First-principles data

magnesium impurity at the Σ5 (210)[001] symmetric tilt boundary in fcc rhodium, substitutional (Rh replaced), solute loading 1.24 atoms per nm² / DFT (r2SCAN) / min. Mg-Rh interatomic distance, d$_{min}$ 2.82 Å / Bader charge on the magnesium solute 1.61 e / expansion normal to the boundary relative to the clean boundary 0.03 Å